C22H18CuN10O14S4 (#2) by r2SCAN+rVV10 → energy above the hull (EAH) 519 meV per atom, cohesive energy 4.68 eV per atom, D_calc 1.88 g cm⁻³